DFT results

* MgO (space group Fm-3m), Pt on Mg's site, charge -1, spin 1/2, about D4h symmetry, nucleus: Mg with 6 O at 1.89 to 2.14 Å, 4.34 Å from the atom with the most spin, mean of 2 alike: HSE06 (remark: the isotropic part lacks core polarization) ²⁵Mg A-tensor eigenvalue closest to zero 1.03 MHz, magnesium-25 hyperfine interaction along the principal axis of second-strongest coupling 1.03 MHz, largest-magnitude principal value of the ²⁵Mg hyperfine tensor 1.06 MHz